DFT results

Task: estimate the PET-OMat-S (machine-learned potential) result for ordered W0.125Mo0.875N in No. 187 (uniaxial [0001] strain of -0.5%).
Answer: volume 10 Å³/atom

Task: estimate the HSE06@PBE result for HfZrSiGeO8 in No. 119 ((001) plane strained biaxially by +1.2%).
Answer: calculated smallest direct gap 6.528 eV

Task: estimate the revPBE result for ZrSi5N8 in No. 6 (remark: doubtful: it includes the strain energy of another functional's geometry).
Answer: formation energy -0.8 eV/atom

Task: estimate the DFT-LDA result for Na2PdC2 in No. 164 (remark: doubtful).
Answer: mean electronic relative permittivity 8.167 and long-wavelength refractive index (mean over directions) 2.858

Task: estimate the SevenNet-0 (machine-learned potential) result for lithium selenogallate in No. 160.
Answer: shear modulus (Hill average) 12.01 GPa, Young's modulus (Hill average) 31.76 GPa, elastic constant C11 54.71 GPa, elastic constant C12 30.17 GPa, elastic constant C13 14.78 GPa and elastic constant C33 45.15 GPa

Q: What does DFT (PBE) give for TaWO4 in No. 187 (remark: doubtful: it includes the strain energy of another functional's geometry)?
A: The formation energy is -2.1 eV/atom.

Q: What does r2SCAN meta-GGA give for K3ScCl6 in Fm-3m?
A: The density is 1.989 g/cm³, the mean distance to the nearest neighbour is 2.789 Å, the lattice constant a is 10.78 Å and the mean distance from the Sc site to its 6 nearest neighbours is 2.477 Å.

Q: What does PET-OMat-S (machine-learned potential) give for Mg3PtSe2Te2 in No. 47?
A: The volume is 23 Å³/atom.

Task: estimate the HSE06 hybrid DFT result for CsRbPb2I6 in No. 123 (pressure: 1.5 GPa).
Answer: calculated band gap 1.6 eV

Q: What does HSE06 hybrid DFT give for Ca2FeH6 in Fm-3m?
A: The calculated smallest direct gap is 3.964 eV.

Q: What does DFT (PBE) give for Sr3ZrTi2O9 in No. 164 (remark: doubtful: it includes the strain energy of another functional's geometry)?
A: The formation energy is -3.2 eV/atom.

Task: estimate the PET-OMat-S (machine-learned potential) result for fluorite-type niobium dihydride.
Answer: longitudinal speed of sound in a polycrystal 6.671 km/s, transverse speed of sound in a polycrystal 3.366 km/s and elastic Debye temperature 561.7 K